{"compound": "Ni3Co2Fe3(110) surface", "space_group": "P4mm, no. 99", "system": "slab thickness = 3.4 Å", "method": "SevenNet-l3i5 (machine-learned potential)", "surface energy [J/m2]": 1.4}
{"compound": "MoSi2O6", "space_group": "C2/c", "system": "(001) surface, 9.7 Å film", "method": "PBEsol", "surface energy [J/m2]": 1.6}
{"compound": "GdSeO3Cl(010) surface", "space_group": "Pnma, no. 62", "system": "slab thickness = 7.0 Å", "method": "MACE-MPA-0 (machine-learned potential)", "surface energy [J/m2]": 0.3}
{"compound": "Cd3Zn3S4Te2", "space_group": "P3m1", "method": "DSH", "calculated widest gap near the Fermi level [eV]": 1.733, "calculated gap between filled and empty levels [eV]": 1.733}
{"compound": "CoPdNi", "space_group": "P3m1", "method": "AM05", "density of states within about 0.4 eV of the Fermi level [states/eV per atom]": 1.219, "spin polarisation near the Fermi level [%]": -60.65, "largest spin moment on one atom [μB]": 1.805}
{"compound": "MgHf2S4", "space_group": "C2/m", "system": "(110) surface, 10.2 Å film", "method": "HSE06", "density of states within about 0.2 eV of the Fermi level [states/eV per atom]": 0.229}
{"compound": "CsNa5Bi2", "space_group": "P3m1", "system": "(11-20) surface, 13.6 Å film", "method": "PBEsol", "surface energy [J/m2]": 0.3}
{"compound": "CsCl-type AlNi", "system": "Ni-site Re, substituted fraction x = 1/16", "method": "HSE06", "substitution energy [eV]": 1.3}